{"compound": "hydroxylated MgO(111) substrate with 13.1 × 10¹⁴ bridging OH groups/cm²", "system": "B atom (bonded to 3 Cl, and to O of the surface) of intact adsorbed BCl3, adsorbed at an areal density of 1.09/nm²", "method": "r2SCAN ΔSCF on r2SCAN+rVV10 geometries", "remark": "not checked against measurements; a bond of the surface opens", "B 1s XPS peak shift in binding energy, referenced to B with 3 bonded Cl neighbours in BCl3 vapour [eV]": -4.60, "initial-state contribution to the B 1s core-level shift relative to B bonded to 3 Cl in gas-phase BCl3 [eV]": -3.56, "core-hole screening part of the B 1s CLS relative to B coordinated to 3 Cl in an isolated BCl3 molecule [eV]": -1.04}
{"compound": "fluorinated wurtzite ZnO(10-10), with 11.9 F per nm²", "system": "ligand transfer F* + SiH2Cl2 → Cl* + SiH2FCl, which hands Cl to a top Zn atom (originally bonded to 4 F and 1 O), 1.34 nm² cell", "method": "rev-vdW-DF2//r2SCAN+rVV10", "remark": "not checked against measurements; the surface is metastable, as it has a lower form", "adsorption energy before reaction (negative if bound) [eV]": -0.39, "ΔE (separated reactants → separated products) [eV]": -0.94, "energy of reaction from the isolated reactants to the adsorbed products, without desorption [eV]": -1.35, "desorption energy of the product molecule [eV]": 0.40}
{"compound": "surface reaction Ir(CH2CHCH2)(CO)2_ads → Ir(CO)2_ads + CH2CHCH2_ads over Ir(100)", "method": "harmonic transition-state theory on rev-vdW-DF2", "remark": "this method missed its lab check on barriers", "log10(kf/s⁻¹) at 200 °C": 11.8, "log10(kf/s⁻¹) at 300 °C": 12.0, "log10(kf/s⁻¹) at 400 °C": 12.2, "300 °C reverse rate constant per site at unit coverages, log10(k/s⁻¹)": 8.7}
{"compound": "m-hafnium dioxide", "system": "zirconium–titanium defect pair (Zr_Hf–Ti_Hf), charge 0, atom: Ti with 7 O at 1.89 to 2.31 Å, part of the defect", "method": "PBEsol ΔSCF on r2SCAN geometries", "remark": "such values missed their lab check, which had only other elements", "Ti 2p XPS chemical shift vs. Ti on the Hf site (q = 0) [eV]": 0.00}
{"compound": "HF-induced Ge-Ge bond breaking in Ge(GeH3)(OH)2-GeH3 (a germanium cluster model) in water", "system": "microsolvated by 4 extra waters, 1 mol/L etchant, associative route", "method": "r2SCAN-D4/SMD//B3LYP-D4", "remark": "this method missed its lab check; the change with temperature is unreliable; ωB97M-V's barriers for Ge and SiGe are far above those from measured etch rates", "per-bond log10 TST rate (rate in s⁻¹) for 1 M etchant at T = 80 °C": -6.9}
{"compound": "plasma-free ALD of HfSi on the Si-terminated (210) face of HfSi (axes ordered b < c < a) with sequential Hf(N(CH3)2)4, SiCl4 and H2 pulses", "system": "doses: 10 Pa for 2 s then 100 Pa for 10 s then 100 Pa for 10 s, with 5 s purges", "method": "a mean-field microkinetic model on RPBE//rev-vdW-DF2 (worse than guessing on published processes)", "remark": "this model missed its lab check; growth from the precursor alone may be false; the model has no sink for the precursor's carbon, so any that stays limits growth; saturation is unsure, as dense layers rebuild the surface; no growth of HfSi; that may be false, as this functional puts deposition too far uphill", "net Hf deposition per ALD cycle at 100 °C [atoms/nm²]": 0.00, "net Si deposition per ALD cycle at 100 °C [atoms/nm²]": 0.00, "net Hf deposition per ALD cycle at 200 °C [atoms/nm²]": 0.00, "net Si deposition per ALD cycle at 200 °C [atoms/nm²]": 0.00, "net Hf deposition per ALD cycle at 300 °C [atoms/nm²]": 0.00, "net Si deposition per ALD cycle at 300 °C [atoms/nm²]": 0.00}
{"compound": "aqueous GeF3-H + F⁻ reaction (Ge–H scission)", "system": "microsolvated by 3 extra waters, 1 mol/L etchant, associative route", "method": "ωB97M-V/SMD//B3LYP-D4", "remark": "this method missed its lab check; ωB97M-V's barriers for Ge and SiGe are far above those from measured etch rates", "gas-phase ΔEel part of the activation Gibbs energy at 25 °C [kJ/mol]": 165.3, "continuum solvation contribution to the Gibbs energy of activation at 25 °C [kJ/mol]": -66.7, "ΔZPE‡ at 25 °C [kJ/mol]": -6.8, "thermal enthalpy contribution to ΔG‡ at 25 °C [kJ/mol]": -4.5, "activation entropy term −TΔS‡ at 25 °C [kJ/mol]": 10.6}
{"compound": "am-Ga2O3", "system": "O atom (bonded to 3 Ga; 2.56 Å from the defect) at an O vacancy holding one H (charge +1; as H on metal; the missing O was bonded to 3 Ga; nearest metals Ga at 1.9 Å, Ga at 2.0 Å, Ga at 2.4 Å, Ga at 2.8 Å and Ga at 3.6 Å)", "method": "LAK on r2SCAN geometries", "remark": "such values missed their lab check; a learned potential made the glass", "¹⁷O quadrupole coupling C_Q (eQV_zz/h) [MHz]": 6.04}